* TaNb₂N₃ (tantalum niobium nitride) (C2/m, No. 12), at a pressure of 15 GPa: DFT-PBE density of electronic states g(E) within roughly 0.4 eV on either side of the Fermi level 0.373 states/eV per atom
* rock-salt YSb: DFT-PBEsol density of electronic states g(E) within roughly 0.4 eV on either side of the Fermi level 0.163 states/eV per atom
* WTiO4 (Pmn21): DFT (LDA) density of electronic states g(E) within roughly 0.4 eV on either side of the Fermi level 0.411 states/eV per atom
* Cr2MnSb3 (P-3m1): DFT-PBEsol (remark: doubtful) density of electronic states g(E) within roughly 0.4 eV on either side of the Fermi level 0.617 states/eV per atom, max. atomic spin moment ms 2.831 Bohr magnetons
* Sn₃Ge₃As₈ (R-3m, No. 166), at a pressure of 0.5 GPa: DFT (r2SCAN) density of electronic states g(E) within roughly 0.4 eV on either side of the Fermi level 0.505 states/eV per atom
* WNb₂ReS₈ (tungsten niobium rhenium sulfide) (Pmm2, No. 25), under biaxial strain of -3% in the (001) plane, other dimensions fixed: GFN1-xTB (tight binding) (remark: doubtful: it relaxed to a cell whose proportions differ from the given one's by over 8%) density of electronic states g(E) within roughly 0.4 eV on either side of the Fermi level 0.424 states/eV per atom, strain energy 14.88 meV/atom, avg. in-plane stress (+ = tension) -5.703 GPa
* NbW₃Se₈ (niobium tungsten selenide) (Imm2, No. 44): GFN1-xTB (tight binding) density of electronic states g(E) within roughly 0.4 eV on either side of the Fermi level 0.304 states/eV per atom, Hill shear modulus 32.51 GPa, Hill-averaged Young's modulus 81.14 GPa
* CrNb₃S₆ (chromium niobium sulfide) (P6₃22, No. 182): DFT-PBE density of electronic states g(E) within roughly 0.4 eV on either side of the Fermi level 0.234 states/eV per atom, spin polarisation of the electronic states near the Fermi level 64.30 %, max. atomic spin moment ms 2.835 Bohr magnetons
* Zr3W3C5 (Cm): DFT (r2SCAN) density of electronic states g(E) within roughly 0.4 eV on either side of the Fermi level 0.355 states/eV per atom
* Al₃O₄ (aluminum oxide) (Imma, No. 74), at a pressure of 1.5 GPa: RPBE density of electronic states g(E) within roughly 0.4 eV on either side of the Fermi level 0.177 states/eV per atom
* Ir₃NiSi₈ (iridium nickel silicide) (R-3m, No. 166): LAK density of electronic states g(E) within roughly 0.4 eV on either side of the Fermi level 0.249 states/eV per atom
* C14 ScFe₂, without spin polarization: DFT (LDA) density of electronic states g(E) within roughly 0.4 eV on either side of the Fermi level 1.510 states/eV per atom
* W₂MoReS₈ (tungsten molybdenum rhenium sulfide) (P-6m2, No. 187): DFT (LDA) density of electronic states g(E) within roughly 0.4 eV on either side of the Fermi level 0.253 states/eV per atom, max. atomic spin moment ms 0.000 Bohr magnetons
* SrZrZn₆Ge₃ (strontium zirconium zinc germanide) (P-6, No. 174): DFT-PBEsol density of electronic states g(E) within roughly 0.4 eV on either side of the Fermi level 0.258 states/eV per atom
* Zr₄Nb₂C₃N₃ (P-3m1, No. 164), P-3m1 site ordering, fraction of unlike pairs = 17%: TPSS density of electronic states g(E) within roughly 0.4 eV on either side of the Fermi level 0.279 states/eV per atom
* Nb₅Ge₃ (niobium germanide) (I4/mcm, No. 140), +2% biaxial strain parallel to (001): DFT-PBE density of electronic states g(E) within roughly 0.4 eV on either side of the Fermi level 0.473 states/eV per atom, strain energy 13.88 meV/atom, avg. in-plane stress (+ = tension) 6.367 GPa